crystal & space group & case & theory & remark & result \\
\hline
Th2Pd3Ge4 & Cmcm, no. 63 & element: Ge & r²SCAN & - & field gradient Vzz at Ge 9.65 10²¹ V/m²; asymmetry η of the gradient at Ge 0.06; quadrupole coupling of ⁷³Ge 45.72 MHz; frequency of ⁷³Ge's highest NQR line 7.62 MHz \\
(NF4)(HF2) & I-4m2 & - & r²SCAN+D3 & - & density 2.12 g/cm³; energy above competing phases 29 meV/atom \\
NaLi2Bi & Fm-3m, no. 225 & - & HSE & - & calculated least direct gap 1.13 eV \\
Ag2ICl & P3m1, no. 156 & - & a fit to the RPA's screening (on r²SCAN's bands) & - & inverse range of the screening 1.22 Å⁻¹ \\
cubic K2Sn2O3 & - & - & r²SCAN & without LO-TO splitting & highest zone-center phonon 658 cm⁻¹ \\
TiVB4 & P6/mmm, no. 191 & - & GGA-PBEsol & - & phonon-limited resistivity at 300 K along the best direction 7.13 μΩ cm; ratio of the highest to the lowest resistivity by direction 1.14; phonon-limited resistivity at 77 K by Ziman's formula 0.27 μΩ cm; rise of the phonon-limited resistivity with temperature at 300 K 0.51 % per K; Drude lifetime of the electrons at 300 K 20.8 fs; plasma energy in PBEsol 5.62 eV \\
Li8BaCd & C2/m, no. 12 & - & r²SCAN+rVV10 & - & magnetic moment 0.0 μB per atom \\
La2HgTe & I4/mmm, no. 139 & - & r²SCAN+rVV10 & - & density 8.53 g/cm³; cohesive energy 3.92 eV/atom; states at Fermi level 0.806 per eV per atom \\